| Formula | Space group | System | Functional | Remark | Result |
|---|---|---|---|---|---|
| Al2 Ba1 Pt1 (001) | Cmcm | 7.3 Å thick film | rev-vdW-DF2 | doubtful | D(E) averaged from about 0.2 eV below to about 0.2 eV above EF 0.732 states/eV per atom |
| Ir1 La3 Mg3 Pd2 | P-62m | - | v2-sregTM | - | D(E) averaged from about 0.2 eV below to about 0.2 eV above EF 0.680 states/eV per atom |
| Al1 In2 Ir2 Ni1 Ti3 | Amm2 | - | r²SCAN | - | D(E) averaged from about 0.2 eV below to about 0.2 eV above EF 0.260 states/eV per atom |
| Al3 Pd1 Rh2 Zr3 (10-10) | P-62m | 18.5 Å thick film | r2SCAN+SOC | - | D(E) averaged from about 0.2 eV below to about 0.2 eV above EF 0.596 states/eV per atom |
| YCuSb2 | P4/nmm | (100) surface, 6.4 Å film | TASK | - | D(E) averaged from about 0.2 eV below to about 0.2 eV above EF 0.386 states/eV per atom |
| Ag6 La1 Sr2 (10-10) | P6/mmm | 21.3 Å thick film | r²SCAN | doubtful | D(E) averaged from about 0.2 eV below to about 0.2 eV above EF 0.499 states/eV per atom |
| Co3 Ni2 Pt1 | - | (001)-oriented film, ~10 Å thick, outermost Co replaced by Fe | HSE | doubtful: the run may have ended in a false, metastable or unconverged electronic or spin state | D(E) averaged from about 0.2 eV below to about 0.2 eV above EF 0.284 states/eV per atom; spin polarization near the Fermi level -25.13 %; largest local magnetic moment (spin contribution) 3.441 μB |
| Te2 Zr1 | P63mc | - | HSE12s | - | D(E) averaged from about 0.2 eV below to about 0.2 eV above EF 0.173 states/eV per atom |
| IrNi5Zn4 | P4/mmm | - | HSE | - | D(E) averaged from about 0.2 eV below to about 0.2 eV above EF 0.425 states/eV per atom |
| LaIrGe | P213 | (001) surface, 6.5 Å film | GGA-PBEsol | - | D(E) averaged from about 0.2 eV below to about 0.2 eV above EF 0.696 states/eV per atom |
| La1 Mg1 Pd2 Zn1 (100) | I-4m2 | 4.0 Å thick film | r2SCAN+SOC | doubtful | D(E) averaged from about 0.2 eV below to about 0.2 eV above EF 0.497 states/eV per atom |
| filled β-Mn-type Mo3Pd2N (001) | - | 5.1 Å thick film | HSE03 | - | D(E) averaged from about 0.2 eV below to about 0.2 eV above EF 0.734 states/eV per atom |
| Ba1 Ru1 Y3 (001) | Pmma | 6.6 Å thick film | BLYP | - | D(E) averaged from about 0.2 eV below to about 0.2 eV above EF 1.312 states/eV per atom |
| Nb2CSi | P63/mmc | (11-20) surface, 6.4 Å film | r2SCAN+D3(BJ)+SOC | - | D(E) averaged from about 0.2 eV below to about 0.2 eV above EF 0.473 states/eV per atom |
| Pt3 Zn2 (10-11) | R-3m | 7.3 Å thick film | r²SCAN | - | D(E) averaged from about 0.2 eV below to about 0.2 eV above EF 0.525 states/eV per atom |
| Al2 Au2 U1 (110) | Cmme | 4.3 Å thick film | MS0 | not the ground state | D(E) averaged from about 0.2 eV below to about 0.2 eV above EF 0.885 states/eV per atom; spin polarization near the Fermi level 12.08 %; largest local magnetic moment (spin contribution) 2.800 μB |